Computed values

| Compound | Symmetry | System | Theory | Result |
|---|---|---|---|---|
| ordered Mg0.25Hg0.0625Cd0.6875Te | I-42m | (213) facet | DFT-r2SCAN | surface energy 0.42 J/m² |
| Cd4ZnTe5 | R3m | - | r²SCAN+rVV10 | energy of the cheapest swap of two unlike atoms -0.20 eV |
| AcPdSi (actinium palladium silicide) | P63/mmc | (11-24) facet | DFT-r2SCAN | surface energy 1.08 J/m² |
| CuBi8Si7O28 | P1 | - | DFT-HSE06 | theoretical band gap 0.62 eV |